interface between crystalline V3MoC4 and a-HfO2, with 2 interfacial O atoms per nm² by r2SCAN (remark: a learned potential made the glass; this method failed its lab check) -> effective work function 5.306 eV
PbI2 monolayer/PtTe2 by r2SCAN+rVV10 with HSE06 band edges (remark: this method failed a lab check: a barrier's change between two contacts, against spectra) -> hole barrier 2.438 eV
WSSe monolayer (S side down)/VN(100) by r2SCAN+rVV10 with HSE06 band edges (remark: this method failed a lab check: a barrier's change between two contacts, against spectra) -> electron barrier 0.244 eV, hole barrier 1.686 eV
F-43m BeSe(110) on F-43m CuCl(110) by r2SCAN+rVV10 (remark: not checked against measurements) -> valence offset (film less substrate) -0.99 eV, conduction offset (film less substrate) 1.06 eV